{"compound": "gamma-ZrH", "space_group": "P42/mmc", "system": "-0.8% biaxial strain in the (001) plane", "method": "DFT (PBEsol)", "remark": "without LO-TO splitting", "top optical phonon [cm-1]": 1362}
{"compound": "F6NbSr", "space_group": "Fm-3m, No. 225", "method": "DFT (LDA)", "remark": "without LO-TO splitting", "top optical phonon [cm-1]": 672}
{"compound": "Co3Nb4", "space_group": "P6/mmm, No. 191", "method": "PET-OMat-S (machine-learned potential)", "remark": "without LO-TO splitting", "top optical phonon [cm-1]": 363}
{"compound": "SrCu4Sb4", "space_group": "I4/m", "method": "DFT (PBEsol)", "remark": "without LO-TO splitting", "top optical phonon [cm-1]": 231}